Calculated properties

RuIr6Ga (space group P4/mmm) by r2SCAN -> Ru 4d PDOS at E_F (states/eV/Ru atom) 0.72, Ir 5d PDOS at E_F (states/eV/Ir atom) 0.57, Ga 4s PDOS at E_F (states/eV/Ga atom) 0.013, Ga 4p PDOS at E_F (states/eV/Ga atom) 0.096
MoV₂Ti₄ (space group R-3m, rhombohedral) by r2SCAN -> Ti 3d PDOS at E_F (states/eV/Ti atom) 0.61, V 3d PDOS at E_F (states/eV/V atom) 0.38, Mo 4d PDOS at E_F (states/eV/Mo atom) 0.34
CrMn₄Se₈ (space group R-3m, rhombohedral) by r2SCAN -> Mn 3d PDOS at E_F (states/eV/Mn atom) 0.24, Cr 3d PDOS at E_F (states/eV/Cr atom) 0.35, Se 4p PDOS at E_F (states/eV/Se atom) 0.29
MoKBr₆ (space group C2/c, monoclinic) by r2SCAN+U+rVV10 -> Mo 4d PDOS at E_F (states/eV/Mo atom) 0.11, Br 4p PDOS at E_F (states/eV/Br atom) 0.096
Al₃AgTi₂ (space group R-3m, rhombohedral) by r2SCAN -> Ti 3d PDOS at E_F (states/eV/Ti atom) 0.82, Ag 4d PDOS at E_F (states/eV/Ag atom) 0.046, Al 3p PDOS at E_F (states/eV/Al atom) 0.14
RhCrO₄ (space group P2₁/c, monoclinic) by r2SCAN+U -> Cr 3d PDOS at E_F (states/eV/Cr atom) 0.22, Rh 4d PDOS at E_F (states/eV/Rh atom) 0.23, O 2p PDOS at E_F (states/eV/O atom) 0.11
Sn₃PdCa₃ (space group C2/m, monoclinic) by r2SCAN -> Ca 3d PDOS at E_F (states/eV/Ca atom) 0.22, Pd 4d PDOS at E_F (states/eV/Pd atom) 0.21, Sn 5s PDOS at E_F (states/eV/Sn atom) 0.017, Sn 5p PDOS at E_F (states/eV/Sn atom) 0.33
Sn₂CuCoSc₂ (space group P3m1, trigonal) by r2SCAN -> Sc 3d PDOS at E_F (states/eV/Sc atom) 0.59, Co 3d PDOS at E_F (states/eV/Co atom) 0.77, Cu 3d PDOS at E_F (states/eV/Cu atom) 0.10, Sn 5s PDOS at E_F (states/eV/Sn atom) 0.006, Sn 5p PDOS at E_F (states/eV/Sn atom) 0.25
PdV₂Ti (space group Ama2, orthorhombic) by r2SCAN -> Ti 3d PDOS at E_F (states/eV/Ti atom) 0.78, V 3d PDOS at E_F (states/eV/V atom) 0.98, Pd 4d PDOS at E_F (states/eV/Pd atom) 0.25
Ba3Ca3Ag4 (space group Amm2) by r2SCAN -> Ba 5d PDOS at E_F (states/eV/Ba atom) 1.03, Ca 3d PDOS at E_F (states/eV/Ca atom) 0.61, Ag 4d PDOS at E_F (states/eV/Ag atom) 0.029
AgPd₅As (space group P4/mmm, tetragonal) by r2SCAN -> Pd 4d PDOS at E_F (states/eV/Pd atom) 0.29, Ag 4d PDOS at E_F (states/eV/Ag atom) 0.073, As 4s PDOS at E_F (states/eV/As atom) 0.12, As 4p PDOS at E_F (states/eV/As atom) 0.29
Cu₂Pd₅Si (space group Pbam, orthorhombic) by r2SCAN -> Pd 4d PDOS at E_F (states/eV/Pd atom) 0.29, Cu 3d PDOS at E_F (states/eV/Cu atom) 0.24, Si 3p PDOS at E_F (states/eV/Si atom) 0.46
Sr2AuIn (space group P4/mmm) by r2SCAN -> Sr 4d PDOS at E_F (states/eV/Sr atom) 0.62, Au 5d PDOS at E_F (states/eV/Au atom) 0.055, In 5s PDOS at E_F (states/eV/In atom) 0.043, In 5p PDOS at E_F (states/eV/In atom) 0.85
HfNbMo14 (space group Cmmm) by r2SCAN -> Hf 5d PDOS at E_F (states/eV/Hf atom) 0.26, Nb 4d PDOS at E_F (states/eV/Nb atom) 0.33, Mo 4d PDOS at E_F (states/eV/Mo atom) 0.45
Sn₂GaZr₆ (space group P-62m, hexagonal) by r2SCAN -> Zr 4d PDOS at E_F (states/eV/Zr atom) 0.91, Ga 4s PDOS at E_F (states/eV/Ga atom) 0.014, Ga 4p PDOS at E_F (states/eV/Ga atom) 0.11, Sn 5s PDOS at E_F (states/eV/Sn atom) 0.010, Sn 5p PDOS at E_F (states/eV/Sn atom) 0.14
Y2NiPt3Ga2 (space group P3m1) by r2SCAN -> Y 4d PDOS at E_F (states/eV/Y atom) 0.55, Ni 3d PDOS at E_F (states/eV/Ni atom) 0.46, Pt 5d PDOS at E_F (states/eV/Pt atom) 0.17, Ga 4s PDOS at E_F (states/eV/Ga atom) 0.042, Ga 4p PDOS at E_F (states/eV/Ga atom) 0.57
SrMg3Si3 (space group Cmcm) by r2SCAN -> Sr 4d PDOS at E_F (states/eV/Sr atom) 0.19, Si 3p PDOS at E_F (states/eV/Si atom) 0.11
Hf5PdSn3 (space group P63/mcm) by r2SCAN -> Hf 5d PDOS at E_F (states/eV/Hf atom) 0.93, Pd 4d PDOS at E_F (states/eV/Pd atom) 0.19, Sn 5s PDOS at E_F (states/eV/Sn atom) 0.015, Sn 5p PDOS at E_F (states/eV/Sn atom) 0.11
Ir₅Y₂GeB₂ (space group P4/mbm, tetragonal) by r2SCAN -> Y 4d PDOS at E_F (states/eV/Y atom) 0.16, Ir 5d PDOS at E_F (states/eV/Ir atom) 0.27, Ge 4s PDOS at E_F (states/eV/Ge atom) 0.090, Ge 4p PDOS at E_F (states/eV/Ge atom) 0.12, B 2p PDOS at E_F (states/eV/B atom) 0.079
Ga₄Au₈Ca (space group I4/mmm, tetragonal) by r2SCAN -> Ca 3d PDOS at E_F (states/eV/Ca atom) 0.32, Au 5d PDOS at E_F (states/eV/Au atom) 0.097, Ga 4s PDOS at E_F (states/eV/Ga atom) 0.11, Ga 4p PDOS at E_F (states/eV/Ga atom) 0.33
In₃Ir₂RhMg₃ (space group P-62m, hexagonal) by r2SCAN -> Rh 4d PDOS at E_F (states/eV/Rh atom) 0.42, Ir 5d PDOS at E_F (states/eV/Ir atom) 0.43, In 5s PDOS at E_F (states/eV/In atom) 0.078, In 5p PDOS at E_F (states/eV/In atom) 0.41
InGe₂SbTe₅ (space group P3m1, trigonal) by r2SCAN+rVV10 -> Te 5s PDOS at E_F (states/eV/Te atom) 0.010, Te 5p PDOS at E_F (states/eV/Te atom) 0.30
Ga₈PtMg₂ (space group P4/mmm, tetragonal) by r2SCAN -> Pt 5d PDOS at E_F (states/eV/Pt atom) 0.19, Ga 4s PDOS at E_F (states/eV/Ga atom) 0.11, Ga 4p PDOS at E_F (states/eV/Ga atom) 0.27
Sn₂Au₃Sr (space group C2/m, monoclinic) by r2SCAN -> Sr 4d PDOS at E_F (states/eV/Sr atom) 0.26, Au 5d PDOS at E_F (states/eV/Au atom) 0.071, Sn 5s PDOS at E_F (states/eV/Sn atom) 0.065, Sn 5p PDOS at E_F (states/eV/Sn atom) 0.39
SnAg₅Ca₆ (space group Immm, orthorhombic) by r2SCAN -> Ca 3d PDOS at E_F (states/eV/Ca atom) 0.51, Ag 4d PDOS at E_F (states/eV/Ag atom) 0.028, Sn 5s PDOS at E_F (states/eV/Sn atom) 0.016, Sn 5p PDOS at E_F (states/eV/Sn atom) 0.49
Pd₁₅MnMg₄ (space group P4/mmm, tetragonal) by r2SCAN -> Mn 3d PDOS at E_F (states/eV/Mn atom) 0.20, Pd 4d PDOS at E_F (states/eV/Pd atom) 0.97
ordered TiPdAgIn₀.₅Al₀.₅ (space group P-4m2, tetragonal) by r2SCAN -> Ti 3d PDOS at E_F (states/eV/Ti atom) 1.21, Pd 4d PDOS at E_F (states/eV/Pd atom) 0.18, Ag 4d PDOS at E_F (states/eV/Ag atom) 0.085, In 5s PDOS at E_F (states/eV/In atom) 0.013, In 5p PDOS at E_F (states/eV/In atom) 0.17, Al 3p PDOS at E_F (states/eV/Al atom) 0.29
ZnVTi₂N (space group P4/mmm, tetragonal) by r2SCAN -> Ti 3d PDOS at E_F (states/eV/Ti atom) 0.53, V 3d PDOS at E_F (states/eV/V atom) 0.19, Zn 3d PDOS at E_F (states/eV/Zn atom) 0.010, N 2p PDOS at E_F (states/eV/N atom) 0.018
In₅Cu (space group I4/mcm, tetragonal) by r2SCAN -> Cu 3d PDOS at E_F (states/eV/Cu atom) 0.10, In 5s PDOS at E_F (states/eV/In atom) 0.14, In 5p PDOS at E_F (states/eV/In atom) 0.28
GaIrLa (space group Pnma, orthorhombic) by r2SCAN -> La 5d PDOS at E_F (states/eV/La atom) 0.66, La 4f PDOS at E_F (states/eV/La atom) 0.085, Ir 5d PDOS at E_F (states/eV/Ir atom) 0.39, Ga 4s PDOS at E_F (states/eV/Ga atom) 0.043, Ga 4p PDOS at E_F (states/eV/Ga atom) 0.53
La2GaAl2Si (space group P-6m2) by r2SCAN -> La 5d PDOS at E_F (states/eV/La atom) 0.76, La 4f PDOS at E_F (states/eV/La atom) 0.061, Ga 4s PDOS at E_F (states/eV/Ga atom) 0.002, Ga 4p PDOS at E_F (states/eV/Ga atom) 0.15, Al 3p PDOS at E_F (states/eV/Al atom) 0.17, Si 3p PDOS at E_F (states/eV/Si atom) 0.18
Al₇Ag₂La₂Sr (space group R-3m, rhombohedral) by r2SCAN -> Sr 4d PDOS at E_F (states/eV/Sr atom) 0.41, La 5d PDOS at E_F (states/eV/La atom) 0.83, La 4f PDOS at E_F (states/eV/La atom) 0.079, Ag 4d PDOS at E_F (states/eV/Ag atom) 0.046, Al 3p PDOS at E_F (states/eV/Al atom) 0.33